First-principles data

According to PBEsol (partly with r2SCAN force constants) + T-matrix and Boltzmann transport, C substituting for O in corundum-type gallium(III) oxide (charge -1, 1 unpaired electron, no free-carrier scattering, 1e20 defects/cm³) (remark: the same calculation in r2SCAN missed its lab check on dopants that give free carriers; the defect's scattering is probably a little low; leaves out scattering by the defect's spin or reorientation; the change in the bonds probably reaches beyond the atoms calculated) has a mean phonon-defect scattering rate τ⁻¹ at 1.5 THz from the force-constant perturbation VK alone of 0.61 ns⁻¹, a mean phonon-defect scattering rate τ⁻¹ at 2 THz from the force-constant perturbation VK alone of 2.3 ns⁻¹, a mean phonon-defect scattering rate τ⁻¹ at 3 THz from the force-constant perturbation VK alone of 47 ns⁻¹, a mean phonon-defect scattering rate τ⁻¹ at 4 THz from the force-constant perturbation VK alone of 53 ns⁻¹, a mean phonon-defect scattering rate τ⁻¹ at 6 THz from the force-constant perturbation VK alone of 31 ns⁻¹ and a mean phonon-defect scattering rate τ⁻¹ at 8 THz from the force-constant perturbation VK alone of 90 ns⁻¹.
At the HSE06 (partly with r2SCAN force constants) + T-matrix and Boltzmann transport level, a Fe interstitial in wurtzite zinc(II) oxide [P6₃mc] (charge +2, 4 unpaired electrons, no free-carrier scattering, 1e20 defects/cm³) (remark: the same calculation in r2SCAN missed its lab check on dopants that give free carriers; the defect's scattering is probably a little low; leaves out scattering by the defect's spin or reorientation; the longest shear waves are probably too slow) shows a mean phonon-defect scattering rate τ⁻¹ at 0.5 THz from the force-constant perturbation VK alone of 0.063 ns⁻¹ and a mean phonon-defect scattering rate τ⁻¹ at 1 THz from the force-constant perturbation VK alone of 1.3 ns⁻¹.
At the PBEsol (partly with r2SCAN force constants) + T-matrix and Boltzmann transport level, Cr substituting for Ga in zinc-blende gallium(III) phosphide (charge -1, 4 unpaired electrons, no free-carrier scattering, 1e20 defects/cm³) (remark: the same calculation in r2SCAN missed its lab check on dopants that give free carriers; the defect's scattering is probably a little low; leaves out scattering by the defect's spin or reorientation; rough, as its electronic state depends on the k-points; sensitive to a small gap between the defect's levels) shows a mean phonon-defect scattering rate τ⁻¹ at 0.5 THz from the force-constant perturbation VK alone of 3.6 ns⁻¹, a mean phonon-defect scattering rate τ⁻¹ at 1 THz from the force-constant perturbation VK alone of 470 ns⁻¹, a mean phonon-defect scattering rate τ⁻¹ at 1.5 THz from the force-constant perturbation VK alone of 110 ns⁻¹, a mean phonon-defect scattering rate τ⁻¹ at 2 THz from the force-constant perturbation VK alone of 110 ns⁻¹ and a mean phonon-defect scattering rate τ⁻¹ at 3 THz from the force-constant perturbation VK alone of 64 ns⁻¹.
At the r2SCAN + T-matrix and Boltzmann transport level, Pd substituting for Ga in wurtzite gallium(III) nitride (neutral, 3 unpaired electrons, 1e20 defects/cm³) (remark: this method missed its lab check; leaves out scattering by the defect's spin or reorientation) shows a mean phonon-defect scattering rate τ⁻¹ at 1 THz from the force-constant perturbation VK alone of 0.037 ns⁻¹, a mean phonon-defect scattering rate τ⁻¹ at 1.5 THz from the force-constant perturbation VK alone of 0.22 ns⁻¹, a mean phonon-defect scattering rate τ⁻¹ at 2 THz from the force-constant perturbation VK alone of 0.86 ns⁻¹, a mean phonon-defect scattering rate τ⁻¹ at 3 THz from the force-constant perturbation VK alone of 13 ns⁻¹, a mean phonon-defect scattering rate τ⁻¹ at 4 THz from the force-constant perturbation VK alone of 89 ns⁻¹ and a mean phonon-defect scattering rate τ⁻¹ at 6 THz from the force-constant perturbation VK alone of 42 ns⁻¹.
According to r2SCAN + T-matrix and Boltzmann transport, interstitial Fe in α-Al2O3 [R-3c] (charge +1, 3 unpaired electrons, no free-carrier scattering, 1e20 defects/cm³) (remark: this method missed its lab check on dopants that give free carriers; the defect's scattering is probably a little low; leaves out scattering by the defect's spin or reorientation) has a mean phonon-defect scattering rate τ⁻¹ at 2 THz from the force-constant perturbation VK alone of 2.2 ns⁻¹, a mean phonon-defect scattering rate τ⁻¹ at 3 THz from the force-constant perturbation VK alone of 14 ns⁻¹, a mean phonon-defect scattering rate τ⁻¹ at 4 THz from the force-constant perturbation VK alone of 54 ns⁻¹, a mean phonon-defect scattering rate τ⁻¹ at 6 THz from the force-constant perturbation VK alone of 170 ns⁻¹, a mean phonon-defect scattering rate τ⁻¹ at 8 THz from the force-constant perturbation VK alone of 170 ns⁻¹ and a mean phonon-defect scattering rate τ⁻¹ at 12 THz from the force-constant perturbation VK alone of 160 ns⁻¹.
At the r2SCAN + T-matrix and Boltzmann transport level, Au substituting for In in bixbyite indium(III) oxide (S6-symmetric In site, neutral, 1e20 defects/cm³) (remark: this method missed its lab check) shows a mean phonon-defect scattering rate τ⁻¹ at 0.5 THz from the force-constant perturbation VK alone of 0.029 ns⁻¹, a mean phonon-defect scattering rate τ⁻¹ at 1 THz from the force-constant perturbation VK alone of 0.38 ns⁻¹, a mean phonon-defect scattering rate τ⁻¹ at 1.5 THz from the force-constant perturbation VK alone of 1.7 ns⁻¹, a mean phonon-defect scattering rate τ⁻¹ at 2 THz from the force-constant perturbation VK alone of 5.3 ns⁻¹, a mean phonon-defect scattering rate τ⁻¹ at 3 THz from the force-constant perturbation VK alone of 27 ns⁻¹ and a mean phonon-defect scattering rate τ⁻¹ at 4 THz from the force-constant perturbation VK alone of 45 ns⁻¹.
According to r2SCAN + T-matrix and Boltzmann transport, interstitial Co in 3C-SiC [F-43m] (charge -1, no free-carrier scattering, 1e20 defects/cm³) (remark: this method missed its lab check on dopants that give free carriers; the defect's scattering is probably a little low) has a mean phonon-defect scattering rate τ⁻¹ at 2 THz from the force-constant perturbation VK alone of 0.071 ns⁻¹, a mean phonon-defect scattering rate τ⁻¹ at 3 THz from the force-constant perturbation VK alone of 0.40 ns⁻¹, a mean phonon-defect scattering rate τ⁻¹ at 4 THz from the force-constant perturbation VK alone of 1.4 ns⁻¹, a mean phonon-defect scattering rate τ⁻¹ at 6 THz from the force-constant perturbation VK alone of 8.2 ns⁻¹, a mean phonon-defect scattering rate τ⁻¹ at 8 THz from the force-constant perturbation VK alone of 38 ns⁻¹ and a mean phonon-defect scattering rate τ⁻¹ at 12 THz from the force-constant perturbation VK alone of 46 ns⁻¹.
At the HSE06 (partly with r2SCAN force constants) + T-matrix and Boltzmann transport level, As on O's site in monoclinic HfO2 [P21/c] (threefold O site, charge +5, As relaxed off the site, like an interstitial beside a vacancy, no free-carrier scattering, 1e20 defects/cm³) (remark: the same calculation in r2SCAN missed its lab check on dopants that give free carriers; the defect's scattering is probably a little low; the host's anharmonic force constants fit less well than usual) shows a mean phonon-defect scattering rate τ⁻¹ at 1.5 THz from the force-constant perturbation VK alone of 17 ns⁻¹, a mean phonon-defect scattering rate τ⁻¹ at 2 THz from the force-constant perturbation VK alone of 96 ns⁻¹, a mean phonon-defect scattering rate τ⁻¹ at 3 THz from the force-constant perturbation VK alone of 150 ns⁻¹, a mean phonon-defect scattering rate τ⁻¹ at 4 THz from the force-constant perturbation VK alone of 160 ns⁻¹, a mean phonon-defect scattering rate τ⁻¹ at 6 THz from the force-constant perturbation VK alone of 190 ns⁻¹ and a mean phonon-defect scattering rate τ⁻¹ at 8 THz from the force-constant perturbation VK alone of 200 ns⁻¹.
According to PBEsol (partly with r2SCAN force constants) + T-matrix and Boltzmann transport, a Ta interstitial in zinc-blende boron phosphide [F4̄3m] (charge +1, no free-carrier scattering, 1e20 defects/cm³) (remark: the same calculation in r2SCAN missed its lab check on dopants that give free carriers; from a small supercell, whose images affect the defect strongly) has a mean phonon-defect scattering rate τ⁻¹ at 1.5 THz from the force-constant perturbation VK alone of 1.0 ns⁻¹, a mean phonon-defect scattering rate τ⁻¹ at 2 THz from the force-constant perturbation VK alone of 3.8 ns⁻¹, a mean phonon-defect scattering rate τ⁻¹ at 3 THz from the force-constant perturbation VK alone of 33 ns⁻¹, a mean phonon-defect scattering rate τ⁻¹ at 4 THz from the force-constant perturbation VK alone of 150 ns⁻¹, a mean phonon-defect scattering rate τ⁻¹ at 6 THz from the force-constant perturbation VK alone of 180 ns⁻¹ and a mean phonon-defect scattering rate τ⁻¹ at 8 THz from the force-constant perturbation VK alone of 200 ns⁻¹.
At the PBEsol (partly with r2SCAN force constants) + T-matrix and Boltzmann transport level, Au on Ge's site in zinc-blende GeSi [F-43m] (ordered model, charge +1, no free-carrier scattering, 1e20 defects/cm³) (remark: the same calculation in r2SCAN missed its lab check on dopants that give free carriers; rough, as its electronic state depends on the k-points; the real, disordered material conducts heat much less well; the force constants are rough) shows a mean phonon-defect scattering rate τ⁻¹ at 0.5 THz from the force-constant perturbation VK alone of 0.88 ns⁻¹, a mean phonon-defect scattering rate τ⁻¹ at 1 THz from the force-constant perturbation VK alone of 47 ns⁻¹, a mean phonon-defect scattering rate τ⁻¹ at 1.5 THz from the force-constant perturbation VK alone of 300 ns⁻¹, a mean phonon-defect scattering rate τ⁻¹ at 2 THz from the force-constant perturbation VK alone of 63 ns⁻¹, a mean phonon-defect scattering rate τ⁻¹ at 3 THz from the force-constant perturbation VK alone of 100 ns⁻¹ and a mean phonon-defect scattering rate τ⁻¹ at 4 THz from the force-constant perturbation VK alone of 76 ns⁻¹.
According to PBEsol (partly with r2SCAN force constants) + T-matrix and Boltzmann transport, Ag substituting for Al in wurtzite aluminum nitride (charge +1, 3 unpaired electrons, no free-carrier scattering, 1e20 defects/cm³) (remark: the same calculation in r2SCAN missed its lab check on dopants that give free carriers; the defect's scattering is probably a little low; leaves out scattering by the defect's spin or reorientation; from a small supercell, whose images affect the defect strongly) has a mean phonon-defect scattering rate τ⁻¹ at 2 THz from the force-constant perturbation VK alone of 0.69 ns⁻¹, a mean phonon-defect scattering rate τ⁻¹ at 3 THz from the force-constant perturbation VK alone of 4.2 ns⁻¹, a mean phonon-defect scattering rate τ⁻¹ at 4 THz from the force-constant perturbation VK alone of 21 ns⁻¹, a mean phonon-defect scattering rate τ⁻¹ at 6 THz from the force-constant perturbation VK alone of 160 ns⁻¹, a mean phonon-defect scattering rate τ⁻¹ at 8 THz from the force-constant perturbation VK alone of 110 ns⁻¹ and a mean phonon-defect scattering rate τ⁻¹ at 12 THz from the force-constant perturbation VK alone of 94 ns⁻¹.
According to r2SCAN + T-matrix and Boltzmann transport, an Al interstitial in silicon-I (charge +2, 1 unpaired electron, no free-carrier scattering, 1e20 defects/cm³) (remark: this method missed its lab check on dopants that give free carriers; leaves out scattering by the defect's spin or reorientation) has a mean phonon-defect scattering rate τ⁻¹ at 1 THz from the force-constant perturbation VK alone of 0.0059 ns⁻¹, a mean phonon-defect scattering rate τ⁻¹ at 1.5 THz from the force-constant perturbation VK alone of 0.034 ns⁻¹, a mean phonon-defect scattering rate τ⁻¹ at 2 THz from the force-constant perturbation VK alone of 0.15 ns⁻¹, a mean phonon-defect scattering rate τ⁻¹ at 3 THz from the force-constant perturbation VK alone of 2.7 ns⁻¹, a mean phonon-defect scattering rate τ⁻¹ at 4 THz from the force-constant perturbation VK alone of 29 ns⁻¹ and a mean phonon-defect scattering rate τ⁻¹ at 6 THz from the force-constant perturbation VK alone of 40 ns⁻¹.
At the PBEsol (partly with r2SCAN force constants) + T-matrix and Boltzmann transport level, an O interstitial in wurtzite indium(III) nitride (charge +1, 1 unpaired electron, no free-carrier scattering, 1e20 defects/cm³) (remark: the same calculation in r2SCAN missed its lab check on dopants that give free carriers; the defect's scattering is probably a little low; leaves out scattering by the defect's spin or reorientation; from a small supercell, whose images affect the defect strongly; the host's gap nearly or wholly closes in this functional; rough, as an atom is too loosely held to be harmonic) shows a mean phonon-defect scattering rate τ⁻¹ at 0.5 THz from the force-constant perturbation VK alone of 0.029 ns⁻¹, a mean phonon-defect scattering rate τ⁻¹ at 1 THz from the force-constant perturbation VK alone of 0.71 ns⁻¹, a mean phonon-defect scattering rate τ⁻¹ at 1.5 THz from the force-constant perturbation VK alone of 9.2 ns⁻¹, a mean phonon-defect scattering rate τ⁻¹ at 2 THz from the force-constant perturbation VK alone of 68 ns⁻¹, a mean phonon-defect scattering rate τ⁻¹ at 3 THz from the force-constant perturbation VK alone of 53 ns⁻¹ and a mean phonon-defect scattering rate τ⁻¹ at 4 THz from the force-constant perturbation VK alone of 36 ns⁻¹.
According to r2SCAN + T-matrix and Boltzmann transport, Sr substituting for In in zinc-blende indium(III) phosphide [F4̄3m] (charge -1, no free-carrier scattering, 1e20 defects/cm³) (remark: this method missed its lab check on dopants that give free carriers; the defect's scattering is probably a little low) has a mean phonon-defect scattering rate τ⁻¹ at 0.5 THz from the force-constant perturbation VK alone of 0.31 ns⁻¹, a mean phonon-defect scattering rate τ⁻¹ at 1 THz from the force-constant perturbation VK alone of 34 ns⁻¹, a mean phonon-defect scattering rate τ⁻¹ at 1.5 THz from the force-constant perturbation VK alone of 71 ns⁻¹, a mean phonon-defect scattering rate τ⁻¹ at 2 THz from the force-constant perturbation VK alone of 63 ns⁻¹ and a mean phonon-defect scattering rate τ⁻¹ at 3 THz from the force-constant perturbation VK alone of 37 ns⁻¹.
At the HSE06 (partly with r2SCAN force constants) + T-matrix and Boltzmann transport level, Hf substituting for In in indium gallium zinc oxide [R3m] (ordered model, charge +1, no free-carrier scattering, 1e20 defects/cm³) (remark: the same calculation in r2SCAN missed its lab check on dopants that give free carriers; the defect's scattering is probably a little low; the real, disordered material conducts heat much less well) shows a mean phonon-defect scattering rate τ⁻¹ at 0.5 THz from the force-constant perturbation VK alone of 0.0039 ns⁻¹, a mean phonon-defect scattering rate τ⁻¹ at 1 THz from the force-constant perturbation VK alone of 0.058 ns⁻¹, a mean phonon-defect scattering rate τ⁻¹ at 1.5 THz from the force-constant perturbation VK alone of 0.40 ns⁻¹ and a mean phonon-defect scattering rate τ⁻¹ at 2 THz from the force-constant perturbation VK alone of 12 ns⁻¹.
At the HSE06 (partly with r2SCAN force constants) + T-matrix and Boltzmann transport level, Ir on a lattice site in diamond-cubic germanium (neutral, 1 unpaired electron, 1e20 defects/cm³) (remark: the same calculation in r2SCAN missed its lab check; leaves out scattering by the defect's spin or reorientation; from a small supercell, whose images affect the defect strongly) shows a mean phonon-defect scattering rate τ⁻¹ at 0.5 THz from the force-constant perturbation VK alone of 0.18 ns⁻¹, a mean phonon-defect scattering rate τ⁻¹ at 1 THz from the force-constant perturbation VK alone of 5.2 ns⁻¹, a mean phonon-defect scattering rate τ⁻¹ at 1.5 THz from the force-constant perturbation VK alone of 130 ns⁻¹, a mean phonon-defect scattering rate τ⁻¹ at 2 THz from the force-constant perturbation VK alone of 55 ns⁻¹, a mean phonon-defect scattering rate τ⁻¹ at 3 THz from the force-constant perturbation VK alone of 54 ns⁻¹ and a mean phonon-defect scattering rate τ⁻¹ at 4 THz from the force-constant perturbation VK alone of 15 ns⁻¹.